Calculated properties

Within ωB97M-V/C-PCM//B3LYP-D4, Si-Si bond cleavage in Si(SiH₃)₂F-SiH₃ (a cluster model of silicon) by NH₂O⁻ in aqueous solution (3 additional explicit H₂O, etchant at 1 mol L⁻¹, associative reaction path) (remark: this method missed its lab check) is found to have a Gibbs free energy at 25 °C of adduct intermediate Int1 referenced to the infinitely separated reactants of -27.8 kJ/mol, a ΔG_TS2 relative to the free reactants (Si-O bond forming, T = 25 °C) of 0.7 kJ/mol, a ΔG(IM2) relative to isolated reactants (adduct, T = 25 °C) of -15.4 kJ/mol, a relative free energy of TS3 with respect to the isolated reactants (Si-Si bond scission, at 25 °C) of 14.1 kJ/mol, an INT3 free energy at 25 °C referenced to infinitely separated reactants (after bond scission, with a new group on the reaction center) of -20.4 kJ/mol and a Gibbs free energy of the fourth transition state (H transfer) relative to the separated reactants at 25 °C of -10.8 kJ/mol.

Within ωB97M-V/C-PCM//B3LYP-D4, the aqueous cleavage of the Si-C bond of SiF₃-CH₂F (a cluster model of a low-k film, as made or after a plasma) by F⁻ (3 additional explicit H₂O, etchant at 1 mol L⁻¹, associative reaction path) (remark: this method missed its lab check) is found to have a Gibbs free energy at 25 °C of adduct intermediate Int1 referenced to the infinitely separated reactants of -37.6 kJ/mol, a ΔG_TS2 relative to the free reactants (Si-O bond forming, T = 25 °C) of -23.9 kJ/mol, a ΔG(IM2) relative to isolated reactants (adduct, T = 25 °C) of -31.5 kJ/mol, a TS3 Gibbs energy relative to the separated reactants at 25 °C (Si-C breaks, H transfers) of 77.1 kJ/mol and a ΔGPC relative to isolated reactants (T = 25 °C) of -148.6 kJ/mol.

aq. H₂O₂ oxidation of SiH₂(OH)-SnH₃ (Si-Sn bond, SiGeSn cluster model) (3 extra explicit H2O, [etchant] = 1 M, multistep oxidation pathway) was studied in DLPNO-CCSD(T)/CBS//B3LYP-D4 plus ωB97M-V/SMD solvation (remark: this method missed its lab check), where its Gibbs free energy at 25 °C of adduct intermediate Int1 referenced to the infinitely separated reactants equals 89.5 kJ/mol, its ΔG(IM2) relative to isolated reactants (adduct, T = 25 °C) equals 43.5 kJ/mol and its TS3 ΔG relative to infinitely separated reactants, Sn-O bond formation, Si-Sn bond cleavage, O-O bond cleavage and H transfer, 25 °C equals 72.1 kJ/mol.